Calculated properties

[transition-state theory on rev-vdW-DF2//r²SCAN+rVV10] amorphous HfO2 surface with an OH density of 6.7 nm⁻², reaction C6H4N3* + H2O → benzotriazole + OH* at a full inhibitor layer of benzotriazole (bound by benzotriazole + OH* → C6H4N3* + H2O; 4.2 per nm²), 1.19 nm² periodic slab, gas held at 10 Pa (remark: r2SCAN+rVV10 missed its lab check on layers' densities and losses; one patch of a glass that a learned potential made; the loss may only thin the layer): log10(net TOF / s⁻¹) at 150 °C, without competing reactions = 4.3, log10(net TOF / s⁻¹) at 250 °C, without competing reactions = 4.4, log10(net TOF / s⁻¹) at 350 °C, without competing reactions = 4.5, log10(net TOF / s⁻¹) at 450 °C, without competing reactions = 4.5